Calculations on a P–Be defect pair (P_N–Be_Ga) in wurtzite gallium(III) nitride [P63mc, hexagonal] (charge +1, atom: P with 1 N at 1.89 Å, 1 Be at 2.14 Å and 3 Ga at 2.24 to 2.49 Å, part of the defect) with PBEsol ΔSCF on r2SCAN geometries (remark: such values missed their lab check, which had only other elements) yield a core-level P 2p binding-energy shift (relative to P on Ga's site at charge +2) of -4.12 eV.

Calculations on [Rh(C3H4N2)(OH)(H2O)4]2+ (solvent: water) (octahedral, singlet, ligand bound by 1 ring N, protonated at ring N; ligand, in any protonation state: pyrazole) with B3LYP-D4/C-PCM with no outer waters yield a bond length from Rh to the ligand's ring N of 1.995 Å, a bond length from Rh to hydroxide of 1.974 Å, a shortest bond length from Rh to water of 2.051 Å and a longest bond length from Rh to water of 2.131 Å.

With r2SCAN+rVV10, we obtain for an N atom (bonded to 2 C and Mo, and to Ru of the surface) of intact adsorbed Mo(NtBu)2(NMe2)2 on bare Ru(0001) (coverage 0.63 per nm²) (remark: partly dissociated, with a bond stretched by over 18%) a shortest bond length N-C of 1.45 Å, a longest bond length N-C of 1.46 Å, a bond length N-Mo of 2.43 Å, a bond length N-Ru (to the surface) of 2.12 Å and a height above the adsorbate-free surface's top heavy atom of 2.2 Å.

Calculations on a Ga atom (bonded to 4 O at 1.82 to 1.92 Å) (the 3rd highest in coupling of 3 such) in a-Ga-Zn-O (cation ratio Ga:Zn = 5:1) (undefected host, quenched structure no. 6) with LAK on r2SCAN geometries (remark: such values missed their lab check; a learned potential made the glass) yield a quadrupole coupling C_Q of ⁷¹Ga of -21.8 MHz.

With DFT-r2SCAN, we obtain for an O atom (bonded to 1 In, 1 Ga and 1 Zn; 3.33 Å from the defect) at interstitial H (charge -1; as H on metal; nearest metals In at 1.8 Å, In at 2.2 Å, Ga at 3.0 Å, Zn at 3.6 Å and In at 3.7 Å) in non-crystalline In–Ga–Zn oxide with [In]:[Ga]:[Zn] = 3:2:1 (remark: not checked against measurements; a learned potential made the glass; usually not the lowest form at this charge; includes a lasting rearrangement of the glass; without the cell's charged background, about 0.2 eV higher per unit of positive charge; with the core hole its sign may differ) an initial-state O 1s binding-energy shift (relative to its element's mean in the defect-free film) of 0.70 eV and an initial-state O 1s binding-energy shift (relative to the same atom without the defect) of 0.23 eV.

Calculations on the recoil ejection of Ti from the surface of bare C54-TiSi2(001) (kick along the outward normal to Ti, 2 Ti-Ti and 8 Ti-Si bonds to the surface, 0.07 Å below the highest atom, 1.57 nm² cell at 0 K) with r2SCAN molecular dynamics (remark: not checked against measurements; the free atom's calculated spin isn't the real one's) yield an outward kinetic energy left to the Ti once it has escaped (estimated after a recoil of 7.239 eV) of 0.30 eV and an outward kinetic energy left to the Ti once it has escaped (estimated after a recoil of 9.505 eV) of 2.64 eV.

Calculations on a C atom occupying an Al lattice site in wurtzite aluminum nitride [P63mc, hexagonal] (total magnetic moment 0 μB for q = -1 and 1 μB for q = -2, metastable configuration at q = -1) with HISS (remark: it has rearranged away from the named sites; one charge is never the lowest (negative U); one vibration describes it poorly; such values missed their lab check) yield a Huang Rhys factor (charge -1, from the geometry of charge -2) of 22, an effective phonon energy (charge -1, along the -1/-2 configuration coordinate) of 72 meV and an effective phonon energy (charge -2, along the -1/-2 configuration coordinate) of 43 meV.

With r2SCAN molecular dynamics, we obtain for the recoil ejection of Hf from the surface of amorphous HfO2 bearing 6.7 surface OH per nm² (single recoil event of 27.55 eV, Hf knocked outward at 0° to the surface normal, starting 4.27 Å below the highest atom, 7 Hf-O bonds to the substrate, 1.19 nm² supercell at 0 K) (remark: a learned potential made the glass) a gain in potential energy (at 221.8 fs) of 20.86 eV and a gain in potential energy (at 248.8 fs) of 20.64 eV.

With PBEsol ΔSCF on r2SCAN+rVV10 geometries, we obtain for a C atom (bonded to O and 2 C, and to Ru of the surface; one of 2 alike) of intact adsorbed hexafluoroacetylacetone (enol) on clean (110) surface of RuAl (1.00 nm⁻² coverage) (remark: not checked against measurements) a core-level C 1s binding-energy shift (relative to C bonded to O and 2 C in gaseous Hhfac, a mean over 2 such atoms, after adding the adsorbate-free surface's work function) of -3.62 eV.

With LAK with a full core hole on r2SCAN geometries, we obtain for an O atom (neighbours Ga at 1.83 Å (which has 4 O), Zn at 1.94 Å (4 O), Zn at 2.01 Å (5 O); 1.5 Å from the defect) at an O vacancy (charge +2; the missing O was bonded to 4 Zn; nearest metals Zn at 1.8 Å, Zn at 2.1 Å, Zn at 2.4 Å, Zn at 2.5 Å and Ga at 3.0 Å) in a-Ga-Zn-O (cation ratio Ga:Zn = 1:1) (spectrum broadened by 1 eV, photon energies calibrated using the experimental ZnO peak) (remark: such values missed their lab check; a learned potential made the glass) an onset of the O K-edge absorption (where the cross-section reaches 0.25 Mb) of 531.75 eV, a centroid of the O K-edge absorption (over 528 to 548 eV) of 538.63 eV, a peak energy of the O K-edge absorption (1st of 4 peaks) of 534.9 eV, a peak energy of the O K-edge absorption (2nd of 4 peaks) of 537.0 eV, a peak energy of the O K-edge absorption (3rd of 4 peaks) of 542.8 eV and a peak energy of the O K-edge absorption (4th of 4 peaks) of 545.7 eV.

Calculations on a vacancy–N defect pair (V_Al–N_O) in θ-aluminium oxide [C2/m, monoclinic] (charge -1, spin 1/2, on the Al site with 4 O at a mean 1.77 Å and the O site with 3 Al at a mean 1.79 Å, about C1 symmetry, nucleus: Al with 5 O at 1.79 to 2.06 Å, part of the defect, 4.82 Å from the atom with the most spin) with DFT-HSE06 (remark: this charge is never the stable one; the isotropic part lacks core polarization) yield an isotropic ²⁷Al hyperfine coupling a of 0.06 MHz and an axial ²⁷Al hyperfine coupling b (A∥ = a + 2b) of 0.15 MHz.

Calculations on a vacancy–Ga defect pair (V_O–Ga_Zr) in m-zirconium oxide (charge +2, spin 1/2, on the O site with 3 Zr at a mean 2.09 Å, about C1 symmetry, nucleus: Ga with 5 O at 1.92 to 2.03 Å, part of the defect, 1.97 Å from the atom with the most spin) with r2SCAN on HSE06 geometries yield a net spin on the atom (in its Voronoi cell) of -0.010 electrons.